Simulation summary

We ran r²SCAN+U on MnCr2F8 (manganese chromium fluoride) [I-42m] and found that its E_f is -2.98 eV per atom.

When Ag2Au9Zn intermetallic [P4/mmm] is calculated with r2SCAN meta-GGA, the E_f is -0.08 eV per atom.

When C13H15N3O2S [P-1] is calculated with r²SCAN+rVV10, the E_f is -0.11 eV per atom.

When SrSn2Se4 (strontium tin selenide) [I222] is calculated with r²SCAN+rVV10, the E_f is -0.89 eV per atom.